- an isolated pair of neutral C and Ga atoms, lowest electronic state found, head-on collision, by centre-of-mass energy: scalar-relativistic ωB97M-V (remark: not checked against measurements) minimum internuclear distance at a collision energy of 1000 eV 0.3598 angstrom, minimum internuclear distance at a collision energy of 3000 eV 0.2199 angstrom
- an isolated pair of neutral Na and Sc atoms, lowest electronic state found, head-on collision, by centre-of-mass energy: scalar-relativistic ωB97M-V (remark: not checked against measurements) minimum internuclear distance at a collision energy of 1000 eV 0.4088 angstrom, minimum internuclear distance at a collision energy of 3000 eV 0.2504 angstrom
- isolated Al⁰–Zr⁰ atom pair, lowest state found, impact parameter b = 0, vs. Ecm: scalar-relativistic Hartree-Fock (remark: not checked against measurements) minimum internuclear distance at a collision energy of 1000 eV 0.509 angstrom, minimum internuclear distance at a collision energy of 3000 eV 0.3347 angstrom
- isolated Fe⁰–W⁰ atom pair, lowest state found, impact parameter b = 0, vs. Ecm: scalar-relativistic LDA (remark: not checked against measurements; lacks spin-orbit coupling, which matters here) minimum internuclear distance at a collision energy of 1 eV 1.501 angstrom, minimum internuclear distance at a collision energy of 3 eV 1.461 angstrom, minimum internuclear distance at a collision energy of 10 eV 1.367 angstrom, minimum internuclear distance at a collision energy of 30 eV 1.229 angstrom, minimum internuclear distance at a collision energy of 100 eV 1.032 angstrom